First-principles data

At the PBEsol level, Lu$_{2}$ScO$_{2}$ (I4/mmm) shows a volume of 21.1 Å³ per atom.
At the PBEsol level, ordered Mg$_{0.5}$Cd$_{0.5}$Te (Amm2) shows a volume of 33.7 Å³ per atom.
At the PET-OMat-S+D3(BJ) (machine-learned potential) level, ZrS3 (P21/m) (-2.25% uniaxial strain along [001]) shows a volume of 19.8 Å³ per atom.
At the PBEsol level, VFe$_{5}$S$_{8}$ (Pm) ((001)-plane biaxial strain: -1.6%) shows a volume of 14.5 Å³ per atom.
At the HSE06 level, LaTaN$_{2}$O (Fmmm) ((001)-plane biaxial strain: +1.5%) shows a volume of 13.3 Å³ per atom.
According to PET-OMat-S (machine-learned potential), NbV$_{2}$P (Cmcm) ((001)-plane biaxial strain: -3%) has a volume of 13.7 Å³ per atom.
According to r2SCAN, Nb$_{3}$ZnIn$_{2}$ (P4/mmm) (P = 6 GPa) has a volume of 17.5 Å³ per atom.
At the PBEsol level, AuIn$_{5}$S$_{4}$Se$_{4}$ (P$\bar{4}$2m) shows a volume of 25.8 Å³ per atom.